| crystal | symmetry | system | functional | 589 nm reflectivity [%] | refractive index n (λ = 589 nm) | extinction coefficient at 589 nm | refractive index n (λ = 193 nm) | extinction coefficient at 193 nm | experimental value |
|---|---|---|---|---|---|---|---|---|---|
| pyrochlore bismuth iridate | - | ε_biax = -0.75% in the (111) plane | DFT (r2SCAN) | 10.32 | 1.842 | 0.373 | 1.857 | 1.952 | - |
| chalcopyrite CuInS2 | I-42d | +1% uniaxial strain along [100] | DFT-PBEsol | 29.54 | 2.951 | 1.068 | 2.121 | 1.826 | unstrained CuInS2 (chalcopyrite, I-42d): refractive index = 2.6 |
| Gd3NiAl3Ge2 | P-62m | - | DFT (r2SCAN) | 50.91 | 3.940 | 2.775 | 1.264 | 2.209 | - |
| CuCsF4 | P4/mmm, #123 | - | MS-PBEl | 4.640 | 0.863 | 0.386 | 1.321 | 0.022 | - |
| Ir2MoCr | P2/m, #10 | - | DFT (r2SCAN) | 63.16 | 5.196 | 4.247 | 1.155 | 2.919 | - |
| FeCuBa2O3S | P4/nmm, #129 | - | DFT-PBEsol | 23.76 | 2.844 | 0.381 | 2.205 | 1.014 | - |
| MoSn4C5 | P3m1 | - | BEEF-vdW | 33.74 | 3.503 | 0.932 | 1.967 | 2.388 | - |
| L12 titanium trialuminide | Pm-3m, #221 | ε_biax = +1.5% in the (001) plane | WC | 52.15 | 3.224 | 3.018 | 0.635 | 3.010 | - |